Computed values

crystal; space group; case; functional; remark; E_form [eV]
HfNbN2; P-6m2; neutral missing N atom (next to 3 Hf and 3 Nb), supercell size: 48 atoms, reference: pure elements; r2SCAN meta-GGA; -; 3.24
La3Y3ScSe8; R-3m; neutral antisite Y on the La sublattice, supercell size: 30 atoms, reference: pure elements; PET-OMat-S (machine-learned potential); -; 0.43
CaPt2GeSi; P4/nmm; neutral antisite Pt on the Si sublattice, supercell size: 30 atoms, reference: pure elements; GGA-PBEsol; doubtful; 1.79
CdZn3Sn2O8; R-3m; neutral antisite Cd on the Zn sublattice, supercell size: 28 atoms, reference: pure elements; r2SCAN meta-GGA; -; 0.88
Ga4Al2PAs5; P1; neutral P interstitial, 24-atom cell, from the pure elements; DFT-LDA; doubtful: it includes the strain energy of another functional's geometry; 2.65
SrCaPd4In2; P-6m2; neutral missing Sr atom, supercell size: 32 atoms, reference: pure elements; SevenNet-l3i5 (machine-learned potential); -; 2.67
Ti4GaAlN2; P-6m2; neutral interstitial O atom, supercell size: 32 atoms, reference: pure elements; TM; doubtful: it includes the strain energy of another functional's geometry; -3.14
MgCr2O4; Cmcm; neutral O vacancy (next to 3 Cr and 2 Mg), 42-atom cell, from the pure elements; r2SCAN+rVV10; not the ground state; 5.73
La6P5S; C2/m; neutral La vacancy (site 2 of 2), 36-atom cell, from the pure elements; PET-MAD-S 1.6 (machine-learned potential); -; 5.44
Rb2Li4SbBi; Pmm2; neutral native Rb interstitial, supercell size: 32 atoms, reference: pure elements; SevenNet-0 (machine-learned potential); -; 0.55
V3Cr5; Im-3m; neutral V vacancy, 32-atom cell, Cr-rich; HSE06 hybrid DFT; doubtful: it includes the strain energy of another functional's geometry; 5.98
Hf2Zr2S3Se5; P1; neutral antisite Zr on the Hf sublattice (next to 6 Se), supercell size: 24 atoms, reference: pure elements; r2SCAN+D3(BJ); -; -0.06
La4SbAs2Te; P2/m; neutral missing Sb atom, supercell size: 32 atoms, reference: pure elements; PET-OMat-S (machine-learned potential); -; 2.94
Ti2Ir9Ni; P4/mmm; neutral Ir vacancy (site 3 of 4), 48-atom cell, from the pure elements; PET-OMAD-S (machine-learned potential); -; 2.41
α-NbO2; I41/a; neutral O vacancy (site 4 of 4), 48-atom cell, O-rich; HSE06 hybrid DFT; doubtful: it includes the strain energy of another functional's geometry; 6.07
In3Al2NP4; Cm; neutral interstitial Li atom, supercell size: 30 atoms, reference: pure elements; GGA-PBEsol; -; -0.22
Hg2SiS4; I-4; neutral missing S atom, supercell size: 35 atoms, reference: pure elements; PET-MAD-S 1.6 (machine-learned potential); -; 1.90
SrS2; C2/c; neutral missing Sr atom, 24-atom cell, Sr-rich growth conditions; DFT-LDA; doubtful: it includes the strain energy of another functional's geometry; 6.65
IrPtSi; F-43m; neutral native Si interstitial, supercell size: 48 atoms, reference: pure elements; r2SCAN meta-GGA; doubtful; 0.27
Ni2PbPtO6; R3; neutral interstitial Li atom, supercell size: 40 atoms, reference: pure elements; r2SCAN meta-GGA; -; -1.96
La2CoPdC; P4/mmm; neutral antisite Pd on the Co sublattice, supercell size: 30 atoms, reference: pure elements; MACE-MPA-0 (machine-learned potential); -; 0.39
RuRh3; I4/mmm; neutral missing Ru atom, 32-atom cell, Rh-rich growth conditions; r2SCAN meta-GGA; -; 1.72
WSe2; P-6m2; neutral missing W atom (site 3 of 3), 36-atom cell, Se-rich growth conditions; optB88-vdW; doubtful: it includes the strain energy of another functional's geometry; 2.85
CaCu2P2; P4/nmm; neutral Ca-on-Cu antisite (5-fold site), 30-atom cell, from the pure elements; rVV10; doubtful: it includes the strain energy of another functional's geometry; 1.07